Computed values

- CaAuLi [Imm2], at 1.5 gigapascals: r²SCAN longest distance from Li to its first shell of neighbours 3.304 Å, change in volume -3.295 %
- Yb2AgRu3Si4 [C222]: r²SCAN density 8.564 g/cm³, mean distance to the nearest neighbour 2.505 Å, lattice constant a 5.824 Å, lattice constant b 9.944 Å, lattice constant c 5.823 Å, mean distance from Ru to its 4 nearest neighbours 2.377 Å
- SiGe [P-3m1]: r²SCAN volume 21.3 Å³ per atom
- Ba4Y3LuO10 [Cm]: B3LYP+SOC calculated band gap 4.44 eV
- TiP2O6F2 [P-3m1], biaxially strained by -1.5% in the (0001) plane: HSE06+D3 lowest optical phonon at the zone centre (negative if imaginary) -100.0 cm⁻¹
- Li2RuZnC6N6 [Fm-3m]: GGA-PBEsol lowest optical phonon at the zone centre (negative if imaginary) -180.7 cm⁻¹
- SrAg2Al3 [P6/mmm]: r²SCAN volume 20.2 Å³ per atom
- Ni8AgAu [P2/m]: HSEsol (remark: doubtful: the cell isn't fully relaxed) calculated band gap 0.00 eV
- CuGeP2 [I-42d], biaxially strained by -1% in the (001) plane: r²SCAN (remark: without LO-TO splitting) highest zone-center phonon frequency 365 cm⁻¹
- La2PAs [R-3m]: PET-OMAD-S (machine-learned potential) bulk modulus 71 GPa
- RbKO6 [C2/m]: r²SCAN (remark: without LO-TO splitting) highest zone-center phonon frequency 1360 cm⁻¹
- Cs4ClBr3 [Pm-3m], on the lattice of Fr4ClBr3: DD-r²SCANH calculated smallest direct gap 7.528 eV
- PtTe2 (platinum ditelluride) [P-3m1], (0001) biaxial strain, ε∥ = -2.4%, ε⊥ = 0: SevenNet-0 (machine-learned potential) energy relative to the unstrained cell 8.786 meV/atom, mean in-plane stress, positive in tension -2.276 GPa
- Sr4IrAu [P4/mmm]: LDA volume 31.2 Å³ per atom
- SrCa3Cu [Pm-3m]: GGA-PBEsol bulk modulus 22 GPa
- Al2CTe [I-42d]: MACE-MPA-0 (machine-learned potential) lowest optical phonon at the zone centre (negative if imaginary) 86.46 cm⁻¹
- Ti3S2Se4 [P-3m1]: HSE density of states within about 0.2 eV of the Fermi level 0.143 states/eV per atom
- Ti2CuPdGa2 [P-6m2]: SCAN formation energy -0.57 eV per atom
- InGa4N4Sb [R3m]: r²SCAN volume 15.0 Å³ per atom
- In3Sb2 [P-3m1]: PET-MAD-S 1.6 (machine-learned potential) volume 30.5 Å³ per atom
- Pd10ZnHg [C2/m]: GAM volume 16.4 Å³ per atom
- PbHgTe2 [Pmn21], at 1 GPa: r²SCAN (remark: without LO-TO splitting) highest zone-center phonon frequency 141 cm⁻¹
- TaNbAs4 [Cm], uniaxial strain ∥ [001]: -1.5%: HISS+SOC volume 17.5 Å³ per atom
- Hf2AgIn [P4/mmm]: GGA-PBEsol resistivity at 300 K 23.6 μΩ cm
- Pb3ZnSTe3 [R3m]: PET-OMAD-S (machine-learned potential) (remark: without LO-TO splitting) highest zone-center phonon frequency 186 cm⁻¹
- V3Cu [Cmmm], at 20 gigapascals: HSEsol volume 11.3 Å³ per atom
- NbNi2Si3 [Cm]: r²SCAN density of states within about 0.4 eV of the Fermi level 0.376 states/eV per atom, highest zone-centre vibration of the computed cell 380.5 cm⁻¹
- Cs2Rb2HFBr2 [P2/m]: LDA (remark: doubtful) hole mass (harmonic mean over directions) 1.923 m_e
- LN-type zinc metatitanate, uniaxial strain ∥ [0001]: -4.5%: PBEsol+DMFT largest lasting moment of a d shell in the paramagnet 0.000 μB, largest instantaneous moment of a d shell 1.166 μB
- CdZn2S3 [I-4m2]: r²SCAN calculated band gap 2.13 eV
- VGe2 (vanadium digermanide) [I4/mmm], shear strain of +1.8% between the [001] and [110] directions: r²SCAN density of states within about 0.2 eV of the Fermi level 0.409 states/eV per atom, mean Fermi velocity 5.170 10⁵ m/s, energy relative to the unstrained cell 2.264 meV/atom, shear stress 2.769 GPa
- Al2S2ClBr [Cm], biaxially strained by -1.2% in the (010) plane: rVV10 volume 24.5 Å³ per atom